Compound & Symmetry & System & Theory & Result \\
\hline
ordered Ga$_{0.5}$Al$_{0.5}$As & Pmn2$_{1}$ & - & revTPSS & calculated smallest direct gap 1.396 eV \\
L12 Fe3Ni & Pm-3m & -2.4% biaxial strain in the (111) plane & DFT (PBEsol) & volume 10.1 Å³/atom \\
In$_{2}$GaNAs$_{2}$ & Cm & - & DFT (PBEsol) & density 5.973 g/cm³; mean distance to the nearest neighbour 2.204 Å; lattice constant a 12.97 Å; lattice constant b 3.940 Å; lattice constant c 5.535 Å; β of the conventional cell 114.4 ° \\
CdAl$_{2}$Se$_{2}$Te$_{2}$ & Ama2 & C2 ordering, 50% unlike pairs & DFT (PBEsol) & density 4.790 g/cm³; mean distance to the nearest neighbour 2.508 Å; lattice constant a 8.252 Å; lattice constant b 8.581 Å; lattice constant c 11.35 Å \\